When Ge₃Sn₃P₅N₃ (space group No. 174) is calculated with DFT (PBE) (remark: doubtful: the cell and its end members may not have kept one structure), the energy of mixing from Ge3Sn3N8 and Ge3Sn3P8 in the P-6 structure is 259.1 meV/atom.